Computed values

Within r2SCAN meta-GGA, Be2HgZnSeTe3 in Pmm2, no. 25 is found to have a bulk modulus of 55 GPa.
A platinum atom occupying a palladium lattice site (4-fold site) in Pd3Te4 in I41/amd, no. 141 (1 in 12) was studied in PET-OMat-S (machine-learned potential), where its substitution energy equals 0.18 eV.
the LaZr8 (001) surface in I4/mmm, no. 139 (9.0 Å film) was studied in r2SCAN+SOC, where its work function equals 3.57 eV.
the Ag3Cu (11-20) surface in R-3m, no. 166 (7.0 Å film) was studied in GGA-PBEsol, where its work function equals 4.33 eV.
Within PBEsol+SOC, the Ta2PtPd4 (100) surface in C2/m, no. 12 (8.9 Å film) is found to have a surface energy of 2.39 J/m2.
Within PET-OMAD-S+D3(BJ) (machine-learned potential), Ca2ZnNAs in P21/m, no. 11 is found to have a bulk modulus of 68 GPa.
Within PET-OMat-S (machine-learned potential), Zr2Nb2Fe4As3P in Pm, no. 6 is found to have a bulk modulus of 190 GPa.
the Sc2GaSn3 (001) surface in I41/amd, no. 141 (7.5 Å film) was studied in HISS (remark: doubtful: it includes the strain energy of another functional's geometry), where its surface energy equals 1.07 J/m2.
Within r2SCAN+D3(BJ), TiPt2Se3Te3 in P3m1, no. 156 is found to have a density of states within about 0.4 eV of the Fermi level of 0.387 states/eV per atom, a spin polarisation near the Fermi level of 37.89 % and a largest spin moment on one atom of 0.366 μB.
A bromine atom occupying a selenium lattice site (site 1 of 8) in a sheet of HfTa2TiSe8 (1 in 32) was studied in HSE06 hybrid DFT, where its density of states within about 0.4 eV of the Fermi level equals 0.212 states/eV per atom.
A cobalt atom occupying a nickel lattice site in PtNi2Cu5 in Pbam, no. 55 (1 in 8) was studied in r2SCAN meta-GGA, where its lattice constant a equals 5.111 Å, its lattice constant b equals 10.21 Å, its lattice constant c equals 3.605 Å, its mean distance from the doped site to its 12 nearest neighbours equals 2.565 Å and its change in volume per atom equals 0.532 %.
Within r2SCAN meta-GGA, V2Fe4Ni5Pt in I4mm, no. 107 is found to have a density of states within about 0.4 eV of the Fermi level of 0.693 states/eV per atom, a spin polarisation near the Fermi level of -21.97 % and a largest spin moment on one atom of 2.895 μB.
Within r2SCAN meta-GGA, Ni3AgAl4 in P4/mmm is found to have a density of states within about 0.2 eV of the Fermi level of 0.317 states/eV per atom.
Within HSE06 hybrid DFT, LiTlHgTe2 in C2/m is found to have a computed band gap of 1.27 eV.
CoAu3Cu2Sn6 in C2/m, no. 12 was studied in r2SCAN meta-GGA, where its shortest distance between two atoms equals 2.538 Å.
Within HSE06 hybrid DFT, a neutral Al-on-Hf antisite in HfTaAl4 in F-43m (48-atom cell, from the pure elements) (remark: doubtful: it includes the strain energy of another functional's geometry) is found to have a defect formation energy of 1.75 eV.